Simulation summary

- bromine-passivated (2×1) reconstruction of the silicon (001) surface, outside the reaction site, reaction GeH4(g) → GeH3* + H* (dissociative adsorption) at the two atoms of one dimer (bare Si and bare Si), surface cell area 2.36 nm²: RPBE//r²SCAN+rVV10 (remark: r2SCAN+rVV10 missed its lab check on barriers) E_a from the adsorbed state 0.24 eV, E_TS − E(separated reactants) 0.25 eV, reverse reaction barrier 1.89 eV
- bare Pnma-NiSi(010) (shortest cell edge along b), surface Ni atom (bonded to 4 Si, and to As of the adsorbate; 0.1 Å above the adsorbate-free surface's top heavy atom) beside reacted AsH3 (split into AsH (on Ni and Si) and 2 × H (on Si)), surface concentration Γ = 0.89 nm⁻²: r²SCAN on r²SCAN+rVV10 geometries (remark: the thin slab distorts; the surface is metastable, as it has a lower form; other products may be lower) Bader effective charge of nickel in the ground state -0.41 e, final-state Bader charge of Ni, including the core-hole charge -0.05 e
- Cu interstitial in a-Na2Si2O5, q = +2, E_F = E_g/2 above the VBM, average of the lowest-energy sites of all cells: DD-PBE0 on r²SCAN geometries (remark: not checked against measurements; a learned potential made the glass) incorporation energy relative to an isolated Cu atom -2.69 eV
- gas-phase dissociative ionization e⁻ + TMDSO → CH3SiHOSiH(CH3)2 + CH3⁺ + 2 e⁻, parent molecule: 1,1,3,3-tetramethyldisiloxane: CCSD(T)//ωB97X-D3(BJ) (remark: not checked against measurements) thermochemical threshold at 0 K 13.78 eV
- ordered InAs0.25P0.75 in No. 215, point defect O_{P}, chemically ordered alloy: HSE06 (remark: a charge may not be stable; this method missed its lab check) E(+/0) - E_VBM 1.01 eV, E_CBM - E(+/0) 0.14 eV, E(0/-) - E_VBM 1.05 eV, E_CBM - E(0/-) 0.09 eV
- aqueous cleavage of the Si-O bond of Si(OH)3-OSi(OH)3 (a cluster model of SiO2) by water (helped by NH4⁺), associative attack at 1 molar etchant, with 3 more water molecules included explicitly: ωB97M-V/C-PCM//B3LYP-D4 (remark: this method missed its lab check; the change with temperature is unreliable) per-bond log10 TST rate (rate in s⁻¹) for 1 M etchant at T = 80 °C -1.8
- near-interface Ge_Zn plus H in an a-Al2O3/a-InGaZn4O7 stack, 2.3 Å from interface 1 on the amorphous InGaZn4O7 side: r2SCAN (remark: one site in one model; a metastable level in HSE06; the glass itself may hold the carrier; includes a wider rearrangement of the stack; the same calculation in HSE06 missed its lab check) (+2/+1) charge transition level above the VBM of amorphous InGaZn4O7 0.63 eV
- cyclo[CH2CH2CH2CH2CH2]* → cyclo[CH2CH2CH2CH2CH]* + H* on Cu(111): RPBE//rev-vdW-DF2 saddle-point energy with respect to the gaseous reactant 2.05 eV
- pseudomorphic Si0.5Ge0.5(001)-2×1 on the Si lattice (−2.0% strain), with co-adsorbed H on sites surrounding the reaction site, reaction SiH2Cl2(g) → SiH2Cl* + Cl* (dissociative adsorption) at the two atoms of one dimer (bare Ge and bare Ge), surface cell area 2.36 nm²: transition-state theory on r²SCAN+rVV10 (remark: this method missed its lab check on barriers; one random arrangement of the alloy) log k (base 10, s⁻¹) referenced to the adsorbed state, T = 800 °C 10.1, log k (base 10, s⁻¹) referenced to the adsorbed state, T = 1000 °C 10.4
- α-cristobalite SiO2(101) with 4.9 single Si-OH groups per nm², etch step (*O)3Si(OH) + HCl(g) → (*O)2SiCl(OH) + *OH (HCl breaking the Si-O back bond), surface unit cell of 1.63 nm²: ωB97M-V//r²SCAN+rVV10 with a CCSD(T) cluster correction (remark: not checked against measurements) E_ads before reaction (negative = bound) -0.31 eV, reaction energy referenced to the separated reactants 0.96 eV
- Al SIA migration along the Σ5(310)[001] STGB in RuAl (CsCl prototype): PBEsol (remark: not checked against measurements; the defect's lowest form includes an antisite, and might come apart) segregation energy of the defect from the RuAl lattice interior (negative = trapped at the boundary) -4.52 eV
- polar orthorhombic (Pca21) HfO2 with Sc on 6.25% of the cation sites and compensating vacancies on 1.56% of the O sites, (111) film at +2% biaxial strain, one quasi-random Hf30Sc2O63 cell: r²SCAN+rVV10 (remark: not checked against measurements) a-axis lattice constant 5.269 Å, b-axis lattice constant 5.056 Å, cell parameter c 5.094 Å